Simulation summary

Task: estimate the transition-state theory on r2SCAN+rVV10 (no better than guessing on published processes) result for the initial uptake of tricarbonyl(trimethylenemethane)ruthenium after the inhibitor acetylacetone (enol) (100 Pa; a full layer wherever it stays) on clean (110) surface of tungsten in comparison with amorphous SiO2 bearing 4.1 OH per square nanometer (under 10 Pa of precursor) (remark: this method missed its lab check on sticking probabilities; first steps on ideal surfaces, not a film's selectivity; one patch of a glass that a learned potential made; the limits are for a further step that takes 1 s or no time; the reference surface relaxed to a lower form; the slab has a lower form; this approach missed its lab check on selectivity; uptake on W(110) is rough).
Answer: lower limit of log10 of the uptake-rate ratio W(110)/SiO2 at 250 °C -19.8, lower limit of log10 of the uptake-rate ratio W(110)/SiO2 at 350 °C -17.3, log10(uptake rate on W(110) / uptake rate on SiO2) at 250 °C, upper limit -18.3 and log10(uptake rate on W(110) / uptake rate on SiO2) at 350 °C, upper limit -14.0